Calculated properties

crystal, space group, case, method, remark, electron affinity [eV], experimental value
In3GaN4(11-20) surface, "R3m, rhombohedral", thickness t = 8.6 Å, DFT-r2SCAN, -, 4.7, -
GaSe, -, two-dimensional crystal, DFT-PBEsol, -, 3.7, -
TiS2, -, two-dimensional crystal, DFT-HSE06, -, 5.7, -
Cs2SnI6 double perovskite(1 1 1) surface, -, thickness t = 20.0 Å, DFT-PBEsol, -, 5.5, -
half-Heusler TiPtGe(1 1 0) surface, "F-43m, cubic", thickness t = 4.2 Å, DFT-r2SCAN, -, 4.1, -
polar orthorhombic ZrO2(1 0 0) surface, -, thickness t = 5.3 Å, DFT-PBE, -, 3.4, ZrO2 (phase not stated): electron affinity = 2.07 eV
Sc2InGaO6, P-3m1, "(10-10) surface, 8.7 Å film", rSCAN, -, 3.7, -
BaSeO4, Pnma, "(100) surface, 13.7 Å film", LAK, -, 1.9, -
AgRhO2(10-10) surface, "P63/mmc, hexagonal", thickness t = 13.2 Å, DFT-PBEsol, -, 4.6, -
ZrGeO4(0 1 0) surface, "Cmmm, orthorhombic", thickness t = 13.5 Å, HSE06@PBE, -, 5.7, -
PbO, -, two-dimensional crystal, DFT-r2SCAN, -, 1.8, -
MoSTe, -, sheet, PBE0@PBE, doubtful, 4.1, -
MgHgO2, P3m1, "(11-20) surface, 8.4 Å film", DFT-PBE, -, 4.5, -
CaBrCl(1 1 0) surface, "P2/m, monoclinic", thickness t = 14.2 Å, HSE06@PBE, -, 1.9, -
GaS, R-3m, "sheet, 1 layer", r2SCAN+rVV10, -, 3.5, -
RbGaF4(1 0 0) surface, "I-4m2, tetragonal", thickness t = 3.7 Å, DFT-PBE, -, 3.0, -